DFT results

- TiNb₂N₃ [C2/m], +1% biaxial strain in the (001) plane: PBEsol unit-cell parameter a 10.29 angstrom, length of lattice vector b 3.071 angstrom, c 8.643 angstrom, volumetric mass density 7.459 g/cm3, nearest-neighbor distance averaged over all atoms 2.133 angstrom, minimum first-shell coordination distance d_min of Ti 2.101 angstrom
- NaLiAsPN₄ [I4̄]: LDA (remark: doubtful: it includes the strain energy of another functional's geometry) formation energy -0.6 eV/atom
- lonsdaleite-type Sn: AM05 elastic stiffness c44 19.39 GPa
- Sc₂ZnSiO₆ [P2₁/c], +1.5% shear strain between [100] and [010]: HSEsol calculated min. direct gap 6.274 eV